First-principles data

## Nb7Se12 [No. 12]
r2SCAN+rVV10 results
elastic stiffness constant C46: -0.2 GPa

## C8H12BrN3O3S [No. 4]
r2SCAN+rVV10 results
elastic stiffness constant C44: 6.3 GPa
elastic stiffness constant C55: 9.2 GPa
elastic stiffness constant C66: 7.9 GPa
elastic stiffness constant C15: -3.4 GPa
elastic stiffness constant C25: -5.9 GPa
elastic stiffness constant C35: -0.3 GPa

## C10H6Cl2N2S2 [No. 2]
r2SCAN+rVV10 results
elastic stiffness constant C44: 9.8 GPa
elastic stiffness constant C55: 7.3 GPa
elastic stiffness constant C66: 4.2 GPa
elastic stiffness constant C14: -0.5 GPa
elastic stiffness constant C15: 2.4 GPa
elastic stiffness constant C16: 1.4 GPa

## C8H5FeNO2S [P21/m]
r2SCAN+rVV10 results
elastic stiffness constant C11: 19.6 GPa
elastic stiffness constant C12: 4.3 GPa
elastic stiffness constant C13: 11.1 GPa
elastic stiffness constant C22: 24.6 GPa
elastic stiffness constant C23: 5.2 GPa
elastic stiffness constant C33: 26.7 GPa